Computed values

monoclinic Mg2Pd4Sn3 (No. 12) by SevenNet-l3i5 (machine-learned potential) → arithmetic mean of the Voigt and Reuss shear moduli 17.42 GPa, polycrystalline Young's modulus (Hill) 49.40 GPa, Poisson's ratio (Voigt–Reuss–Hill average) 0.418, vL (polycrystal) 3.898 km s⁻¹, transverse sound velocity vt of the polycrystalline aggregate 1.466 km s⁻¹, elastic Debye temperature θD 185.9 K
monoclinic Ta4Ti3VFe4 (No. 10) by PET-OMat-S (machine-learned potential) → arithmetic mean of the Voigt and Reuss shear moduli 76.48 GPa, polycrystalline Young's modulus (Hill) 201.2 GPa, highest Gamma-point phonon wavenumber of the calculated cell 391.0 cm^-1, ΔH_mix relative to TaVFe (Imma) and TaTiFe (Imma) 3.644 meV/atom, Poisson's ratio (Voigt–Reuss–Hill average) 0.315, vL (polycrystal) 5.129 km s⁻¹
orthorhombic Ag4Au2Cu (No. 71) by PET-OMat-S (machine-learned potential) → arithmetic mean of the Voigt and Reuss shear moduli 19.91 GPa, polycrystalline Young's modulus (Hill) 56.17 GPa, highest Gamma-point phonon wavenumber of the calculated cell 167.4 cm^-1, Poisson's ratio (Voigt–Reuss–Hill average) 0.411, vL (polycrystal) 3.259 km s⁻¹, transverse sound velocity vt of the polycrystalline aggregate 1.268 km s⁻¹
trigonal MgCd3SeTe3 (No. 156) by SevenNet-0 (machine-learned potential) → arithmetic mean of the Voigt and Reuss shear moduli 10.21 GPa, polycrystalline Young's modulus (Hill) 28.01 GPa, single-crystal elastic constant C11 49.82 GPa, single-crystal elastic constant C12 30.84 GPa, single-crystal elastic constant C13 27.91 GPa, single-crystal elastic constant C33 56.05 GPa